DFT results

DFT (PBEsol) predicts that polar orthorhombic (Pca21) Hf0.5Zr0.5O2 with Gd on 6.25% of the cation sites and compensating vacancies on 1.56% of the O sites (epitaxial constraint: polar phase (001), biaxial strain +2%, orientation of lowest energy for this phase, 1 SQS, Hf15Zr15Gd2O63) (remark: not checked against measurements) has a relative energy with respect to the ferroelectric Pca2_1 film of -13.4 meV per formula unit.
HSE06 on r2SCAN+rVV10 geometries gives ZrO2 with the monoclinic P21/c structure, Zn acceptors on 3.12% of the cation sublattice, O-site vacancies (1.56%) providing charge compensation (epitaxial constraint: polar phase (001), biaxial strain 0%, orientation of lowest energy for this phase, 1 SQS, Zr31ZnO63) (remark: not checked against measurements) a relative energy with respect to the ferroelectric Pca2_1 film of -52.7 meV per formula unit.
r2SCAN meta-GGA gives Al-doped antipolar orthorhombic Pbca ZrO2 with 12.5% Al on the cation sites and 3.12% charge-compensating O vacancies on the O sites (epitaxial constraint: polar phase (001), biaxial strain -2%, orientation of lowest energy for this phase, 1 SQS, Zr28Al4O62) (remark: not checked against measurements; the polar phase is strongly distorted) a relative energy with respect to the ferroelectric Pca2_1 film of 24.2 meV per formula unit.
DFT (PBEsol) predicts that polar orthorhombic (Pca21) Hf0.5Zr0.5O2 with Sr on 3.12% of the cation sites and compensating vacancies on 1.56% of the O sites (clamped to the polar phase's (111) plane at 0% biaxial strain, in its own lowest orientation, one quasi-random Zr16Hf15SrO63 cell) (remark: not checked against measurements) has a relative energy with respect to the ferroelectric Pca2_1 film of 0.0 meV per formula unit.